## BaLaNO (R3m, rhombohedral)
AM05 results
electron effective mass: 0.58 m_e

## NOZr3 (R-3, rhombohedral)
SevenNet-l3i5 (machine-learned potential) results
lowest optical phonon at the zone centre (negative if imaginary): 115.4 cm⁻¹